| Compound | Space group | System | Theory | Computed electronic band gap [eV] |
|---|---|---|---|---|
| Al2NP | No. 38 | - | HSEsol | 0.32 |
| NbTi3Si4 | No. 47 | biaxially strained by +1.5% in the (001) plane | PBE | 0.00 |
| RuNbN2 | No. 156 | P = 10 GPa | r²SCAN | 0.00 |
| Ga3PAs2 | No. 25 | (100)-plane biaxial strain: +3%, cell clamped out of plane | PBEsol | 0.24 |
| Ti2Se3S3 | - | 2D sheet, fixed Hf2Se3S3 cell | PBE | 0.32 |
| InCu7O4 | C2/m | +2.25% biaxial strain in the (001) plane, other dimensions held | HSE03 | 1.23 |
| tetragonal SiS2 | I-42d | - | GW (G0W0 from PBE) | 4.11 |
| Ta2VTiSi4 | No. 25 | - | LAK | 0.00 |